{"compound": "CsRb3Lu4Hf4O16", "space_group": "C2/m, monoclinic", "method": "r2SCAN meta-GGA", "net magnetic moment [μB/atom]": 0.0}
{"compound": "Pt15MoS16", "space_group": "C2/m, monoclinic", "method": "r2SCAN meta-GGA", "bulk modulus [GPa]": 154}